{"formula": "the gas-phase dissociative ionization e⁻ + ZnHI → ZnI⁺ + H + 2 e⁻", "xc": "r²SCAN-D4//ωB97X-D3(BJ)", "remark": "not checked against measurements", "thermochemical threshold at 0 K [eV]": 11.69}
{"formula": "gas-phase ion-pair formation e⁻ + AlPhCl2 → AlCl2⁻ + Ph⁺ + e⁻", "xc": "PBE0-D3(BJ)//ωB97X-D3(BJ)", "remark": "not checked against measurements", "thermochemical threshold at 0 K [eV]": 9.89}
{"formula": "cubic scandium(III) oxide", "case": "B interstitial migration, path: the lowest for long-range travel, charge +3", "xc": "PBEsol", "remark": "a rival form or path lies close; not checked against measurements", "migration volume ΔVm = ∂Em/∂P [Å3]": -2.6, "minimum ∂Em/∂ε_biax over orientations, (001) plane, tensile strain positive [meV/%]": -70, "biaxial strain sensitivity of the activation energy for migration, (001) plane, tension positive, signed maximum over orientations [meV/%]": 109, "lowest (signed) strain coefficient of the migration energy among orientations, under uniaxial tension along [110] [meV/%]": -35, "highest change in migration barrier per unit tensile strain over all orientations, uniaxial stress along [110] [meV/%]": 102}
{"formula": "an adatom of Ag on free-standing monolayer 2H-WS2", "xc": "HSE06", "remark": "such sites, shapes and spins missed their lab check", "vertical height of Ag above the outermost atomic layer of the monolayer, charge state 0 [angstrom]": 2.30, "net Bader charge of Ag in the 0 charge state [e]": 0.18, "net spin polarization N_↑ − N_↓ in the -1 charge state [Bohr magnetons]": 0.0, "d_min(Ag–S) in charge state -1 [angstrom]": 2.86, "vertical height of Ag above the outermost atomic layer of the monolayer, charge state -1 [angstrom]": 2.26, "net Bader charge of Ag in the -1 charge state [e]": -0.02}
{"formula": "α-cristobalite SiO₂(101) with 4.9 Q3 silanols (single Si-OH) per nm²", "case": "reaction Hf-O-H* + Hf(NMe2)4 → Hf-O-Hf(NMe2)3* + HNMe2 (next cycle's ligand exchange; following O-H* + HfCl4 → O-HfCl3* + HCl and then O-HfCl3* + H2O → O-HfCl2(OH)* + HCl and then O-HfCl2(OH)* + H2O → O-HfCl(OH)2* + HCl and then O-HfCl(OH)2* + H2O → O-Hf(OH)3* + HCl; the grafted Hf is bonded to one O and one OH of the surface), lateral cell area of 1.63 nm²", "xc": "r²SCAN+rVV10", "remark": "not checked against measurements; other bonds change too", "energy of the separated products relative to the separated reactants [eV]": -1.59, "product-complex energy relative to the separated reactants (products adsorbed, not yet desorbed) [eV]": -3.02, "desorption energy of the gaseous product [eV]": 1.43}
{"formula": "a free-standing (111) film of 3 cation layers cut from cubic P-43m HfO2", "case": "bare, held to its symmetry", "xc": "one-shot HSE06 on r²SCAN+rVV10 orbitals and geometries", "remark": "not checked against measurements; keeps its phase only while its symmetry is held; the k-mesh can miss a band edge", "depth of the valence band maximum below the higher of the two surface vacuum levels [eV]": 7.85, "depth of the valence band maximum below the lower of the two surface vacuum levels [eV]": 7.82, "electron affinity (EA) at the higher-vacuum-level face [eV]": 1.96, "electron affinity χ at the face with the lower vacuum level [eV]": 1.93, "theoretical band gap (counting any surface states) [eV]": 5.9}
{"formula": "RbHg₂", "sg": "Imma, orthorhombic", "case": "r2SCAN-optimized geometry with lattice parameters a < b < c", "xc": "r²SCAN + Boltzmann transport with a constant relaxation time", "remark": "this method missed its lab check on Hall coefficients for a constant mean free path", "ordinary Hall effect (OHE) coefficient in a weak a-axis magnetic field at 295 K (negative for electrons) [×10⁻¹⁰ m³/C]": -6.14, "weak-field ordinary Hall coefficient at 295 K with the magnetic field along the b axis [×10⁻¹⁰ m³/C]": -7.34, "ordinary part of the weak-field Hall coefficient at 295 K for H//c (RH < 0 if electron-like) [×10⁻¹⁰ m³/C]": -3.72, "low-field ordinary Hall constant at 295 K, averaged over field directions (positive if hole-like) [×10⁻¹⁰ m³/C]": -5.73}
{"formula": "the gas-phase dissociation TiCl3(OSiMe3)⁻ → TiCl3 + OSiMe3⁻", "xc": "ωB97M-V//ωB97X-D3(BJ)", "remark": "not checked against measurements", "ΔE_diss(0 K) [eV]": 4.26}
{"formula": "the reaction MoO(acac)2(OH)* → MoO2(acac)2* + H* on Mo(321)", "case": "acac: acetylacetonate", "xc": "rev-vdW-DF2", "dTS(O-H), breaking bond [angstrom]": 1.28, "magnitude of the TS imaginary frequency with the slab atoms held fixed [cm^-1]": 1419, "total net Bader charge of the adsorbed species in the TS geometry [e]": -3.16, "ZPVE correction to the forward barrier height [eV]": -0.08}
{"formula": "SiO2 on the polar faces of Al0.25Ga0.75N", "case": "O atom (bonded to 2 Si at 1.61 to 1.62 Å with an angle of 130°; 6.2 Å into the amorphous SiO2 from the interface at the N face (000-1) of Al0.25Ga0.75N) in a stack", "xc": "PBEsol ΔSCF on HSE06 geometries", "remark": "atoms' shifts narrowly missed their lab check; one small model of the interface", "oxygen 1s binding energy minus its average over the interior of the amorphous SiO₂ layer [eV]": -0.02, "initial-state (IS) term of the O 1s core-level shift (CLS) with the mean line inside the amorphous SiO₂ taken as zero [eV]": -0.14, "O 1s final-state shift vs. the mean BE inside the a-SiO₂ layer [eV]": 0.12}
{"formula": "wurtzite-type AlN with scandium substituted on 25% of the cation sites", "case": "relaxed lattice parameters and positions (zero stress), one Al₃₆Sc₁₂N₄₈ SQS, no configurational averaging", "xc": "r²SCAN+rVV10", "longitudinal acoustic velocity along c (open circuit) [km s⁻¹]": 9.38}
{"formula": "gaseous RuClBr3⁻", "case": "quartet, anion of: tribromochlororuthenium", "xc": "ωB97X-D3(BJ)", "remark": "a ground state's spin is unsure", "distance between Ru and Cl [angstrom]": 2.273, "centre-to-ligand Ru–Br distance [angstrom]": 2.421, "smallest Br–Ru–Br valence angle [degrees]": 91, "largest Br–Ru–Br bond angle [degrees]": 162, "smallest Br–Ru–Cl valence angle [degrees]": 91, "widest Br–Ru–Cl angle [degrees]": 164}
{"formula": "(0001)-oriented β-Si₃N₄ with 6.0 NH₂ and 6.0 NH surface species per nm²", "case": "band of the rock of NH2 bonded to Si (mixed with the Si-N stretch of NH2 bonded to Si; motion of the slab's own bonds; the higher in wavenumber of 2 such; 6 modes per cell) at the reacting site after the step N-MoF5* + NH3 → N-MoF4(NH2)* + HF (earlier: MoF6 binds at N-H and loses F as HF; one surface proton had also moved), A_cell = 1.5 nm²", "xc": "r²SCAN+rVV10", "remark": "the product may have lower forms; less sure, as it couples to atoms that were held", "portion of the band attributable to the stated motion [%]": 73}
{"formula": "AlH(CH₃)₂Cl* + RhCl₂* → AlH(CH₃)Cl* + Rh(CH₃)Cl₂* step on the (110) surface of RhAl with mixed Al/Rh termination", "xc": "harmonic transition-state theory on r²SCAN+rVV10//rev-vdW-DF2", "remark": "the same calculation in rev-vdW-DF2 missed its lab check on barriers; a bond is so stretched that an adsorbate may be little more than its pieces; the barrier may be far too high, as the path may not begin at the reactant's lowest pose", "log10(kf/s⁻¹) at 200 °C, per site at unit coverages": 0.6, "log10(kf/s⁻¹) at 300 °C, per site at unit coverages": 2.7, "log10(kf/s⁻¹) at 400 °C, per site at unit coverages": 4.2}
{"formula": "MnOBr⁻(g) → MnBr(g) + O⁻(g)", "xc": "ωB97M-V//ωB97X-D3(BJ)", "remark": "not checked against measurements", "ΔE_diss(0 K) [eV]": 5.25}
{"formula": "wurtzite-type GaN with erbium substituted on 16.7% of the cation sites", "case": "relaxed lattice parameters and positions (zero stress), one Ga₄₀Er₈N₄₈ SQS, no configurational averaging", "xc": "PBEsol", "remark": "not checked against measurements", "squared thickness-mode coupling factor k_t² [%]": 5.0}
{"formula": "vitreous ZrSiO₄", "case": "reaction Zr-O + H2O → Zr-OH + H-O of one molecule with one Zr-O bond, lowest value found among bonds of this type", "xc": "rev-vdW-DF2 on r²SCAN+rVV10 geometries", "remark": "barely checked against measurements; a learned potential made the glass; probably about 0.2 eV too low, to judge by coupled cluster on molecules; the search is unsure in glasses with a metal; the attacked bond doesn't fully break", "energy of the transition state with respect to the separated reactants (free molecule and glass) [eV]": -0.81}
{"formula": "tetragonal (P42/nmc) Hf0.5Zr0.5O2 with Y on 3.12% of the cation sites and Ta on 3.12% of the cation sites", "case": "stress-free, one quasi-random Hf15Zr15YTaO64 cell", "xc": "r²SCAN+rVV10", "remark": "not checked against measurements", "mean optical dielectric constant": 4.93}
{"formula": "cleavage of the Si–C bond in SiF₃-CH₂SiH₃ (model cluster for SiC or SiCO) by aqueous OH⁻", "case": "3 additional explicit water molecules, 1 M etchant, associative mechanism", "xc": "LC-ωPBE-D3(BJ)/SMD//B3LYP-D4", "remark": "this method missed its lab check", "ΔG(separated reactants → reactant complex) at 25 °C [kJ mol⁻¹]": 32.1, "ΔG of the adduct intermediate with respect to the separate reactants at 25 °C [kJ mol⁻¹]": -53.2, "Gibbs energy of the second transition state relative to the separated reactants (Si-O forms, Si-C breaks and H transfer, 25 °C) [kJ/mol]": 86.4, "ΔG(separated reactants → product complex) at 25 °C [kJ mol⁻¹]": -139.8}
{"formula": "aqueous-phase oxidation of Si(GeH₃)F₂-GeH₃ (a model cluster for SiGe) with H₂O₂ at the Si-Ge bond", "case": "reactants plus 3 explicit H2O, etchant conc. 1 M, multistep oxidative route", "xc": "ωB97M-V/C-PCM//B3LYP-D4", "remark": "this method missed its lab check", "ΔG(separated reactants → reactant complex) at 25 °C [kJ mol⁻¹]": 27.2, "ΔG_TS1 referenced to the separate reactants (Si–O bond making and H transfer, T = 25 °C) [kJ mol⁻¹]": 43.1, "ΔG of the adduct intermediate with respect to the separate reactants at 25 °C [kJ mol⁻¹]": 44.9, "Gibbs energy of the second transition state relative to the separated reactants (Ge-O forms, Si-Ge breaks, O-O breaks and 2 H transfers, 25 °C) [kJ/mol]": 85.8, "ΔG(separated reactants → product complex) at 25 °C [kJ mol⁻¹]": -438.1}
{"formula": "amorphous Al₂O₃ surface with an OH density of 7.2 nm⁻²", "case": "WCl5 adsorbed on a full inhibitor layer of acetylacetone (enol) (bound by Hacac + OH* → C5H7O2* + H2O; 3.6 per nm²), slab cell with a surface area of 1.11 nm²", "xc": "r²SCAN+rVV10", "remark": "not checked against measurements; one patch of a glass that a learned potential made; the slab has a lower form", "non-dissociative adsorption energy (negative if bound) [eV]": -0.67}
{"formula": "gaseous SiH2(SMe)", "case": "name: dihydrido(methanethiolato)silicon", "xc": "B2GP-PLYP-D3(BJ)//ωB97X-D3(BJ)", "remark": "not checked against measurements", "VIE [eV]": 7.76, "IE_ad [eV]": 6.90, "vertical electron affinity [eV]": 0.83, "adiabatic electron affinity (EA_a) [eV]": 1.56, "E(neutral) − E(anion) at the anion's equilibrium geometry [eV]": 2.28}
{"formula": "initially bare MgO(100), after adsorbing 8.5 HF per nm²", "case": "1.41 nm² cell", "xc": "HSE06//r²SCAN+rVV10", "remark": "a rebuilt layer, which a real surface needn't reach", "surface-modification-induced change in vacuum level relative to the electrostatic potential at the slab center [eV]": 0.11}
{"formula": "low-density amorphous InGaZnO₄ (4.75 g/cm³)", "case": "Zn atom (bonded to 4 O at 1.89 to 2.10 Å), sample 8, generated by quenching, no defect introduced", "xc": "r²SCAN with semicore states", "remark": "such values missed their lab check; a learned potential made the glass", "zinc-67 quadrupolar coupling C_Q [MHz]": -21.8}